Crystal; Symmetry; Case; Theory; Remark; Result
Sn2Bi2Te3Se3; Pm; 1:1 superlattice; rev-vdW-DF2; -; energy of formation -0.28 eV per atom
Ga2Al2PAs3; Pmm2; -; r2SCAN meta-GGA; doubtful; mean electron mass 0.18 electron masses